ZrAuAl2 (space group P4/mmm), (111) surface
functional: the study of adsorption in HSE06+D4 (starting from r2SCAN's structures)
ΔE_ads(COOH) at the HSE06-D4 level: -1.70 eV
HSE06-D4 relative adsorption energy ΔΔE_ads(COOH − HCOO): 1.36 eV
ΔE_ads(HCOO) at the HSE06-D4 level: -3.06 eV

(101) Sn2AgNa2 surface (space group I4_1/amd)
functional: the study of adsorption in HSE06+D4 (starting from r2SCAN+rVV10's structures)
ΔE_ads(COOH) at the HSE06-D4 level: -1.23 eV
ΔE_ads(HCOO) at the HSE06-D4 level: -2.15 eV
HSE06-D4 relative adsorption energy ΔΔE_ads(COOH − HCOO): 0.922 eV